With r2SCAN+U, we obtain for Cs<sub>2</sub>F<sub>7</sub>Fe<sub>2</sub>O<sub>8</sub>P<sub>3</sub> in Aea2 a magnetic moment per atom of 0.0 Bohr magnetons per atom.

With r²SCAN, we obtain for FeGa<sub>2</sub>Rh<sub>4</sub>Zn in P4/mmm a magnetic moment per atom of 0.6 Bohr magnetons per atom.

Calculations on CsCl-type IrY with r²SCAN yield a magnetic moment per atom of 0.0 Bohr magnetons per atom.

Calculations on Br<sub>6</sub>Na<sub>2</sub>Pu in Pnnm with r2SCAN+rVV10 yield a magnetic moment per atom of 0.4 Bohr magnetons per atom.

Calculations on Cs<sub>2</sub>NpSe<sub>6</sub>U<sub>2</sub> in C2/m with r2SCAN+rVV10 yield a magnetic moment per atom of 0.8 Bohr magnetons per atom.

With r²SCAN, we obtain for AlCMn<sub>2</sub> in R3m a magnetic moment per atom of 0.0 Bohr magnetons per atom.

Calculations on As<sub>2</sub>EuZr in R-3m with r²SCAN yield a magnetic moment per atom of 0.0 Bohr magnetons per atom.

Calculations on FePSc in P2<sub>1</sub>/m with r²SCAN yield a magnetic moment per atom of 0.7 Bohr magnetons per atom.

Calculations on CNi<sub>2</sub>Rh<sub>4</sub>Sc<sub>2</sub> in I4/mmm with r²SCAN yield a magnetic moment per atom of 0.1 Bohr magnetons per atom.

Calculations on CeIn<sub>3</sub>S<sub>6</sub> in P2<sub>1</sub>/m with r²SCAN yield a magnetic moment per atom of 0.1 Bohr magnetons per atom.

With r²SCAN, we obtain for neptunium dihydride (NpH<sub>2</sub>) in Fm-3m a magnetic moment per atom of 0.0 Bohr magnetons per atom.

Calculations on CaCo<sub>2</sub>Ga in P6<sub>3</sub>/mmc with r²SCAN yield a magnetic moment per atom of 0.0 Bohr magnetons per atom.

Calculations on CaN<sub>4</sub>PuY<sub>2</sub> in P2/m with r²SCAN yield a magnetic moment per atom of 0.5 Bohr magnetons per atom.

Calculations on AgCoF<sub>6</sub>Ru in P-31c with r2SCAN+U yield a magnetic moment per atom of 0.0 Bohr magnetons per atom.

With r2SCAN+U+rVV10, we obtain for ordered VI<sub>0.5</sub>Cl<sub>2.5</sub> in P1 a magnetic moment per atom of 0.0 Bohr magnetons per atom.

With r²SCAN, we obtain for AlGa<sub>2</sub>Ti<sub>6</sub> in P-62m a magnetic moment per atom of 0.0 Bohr magnetons per atom.

Calculations on Fe<sub>10</sub>ScY in Pmmm with r²SCAN yield a magnetic moment per atom of 2.0 Bohr magnetons per atom.

Calculations on Ba<sub>8</sub>GaSr<sub>2</sub> in C2/m with r²SCAN yield a magnetic moment per atom of 0.0 Bohr magnetons per atom.

With r²SCAN, we obtain for C<sub>2</sub>Fe<sub>2</sub>La in Fddd a magnetic moment per atom of 0.0 Bohr magnetons per atom.

With r²SCAN, we obtain for AuPd<sub>3</sub> in Pmmn a magnetic moment per atom of 0.2 Bohr magnetons per atom.

Calculations on CrGeRbS<sub>3</sub> in P2<sub>1</sub>/m with r²SCAN yield a magnetic moment per atom of 0.5 Bohr magnetons per atom.

With r²SCAN, we obtain for AlNi<sub>12</sub>Ti<sub>2</sub>V in P-6m2 a magnetic moment per atom of 0.0 Bohr magnetons per atom.

With r2SCAN+U, we obtain for Sr2Cu3O4Br2 in I4/mmm a magnetic moment per atom of 0.1 Bohr magnetons per atom.

Calculations on Cr<sub>2</sub>LiO<sub>8</sub>Pa in I-4m2 with r²SCAN yield a magnetic moment per atom of 0.0 Bohr magnetons per atom.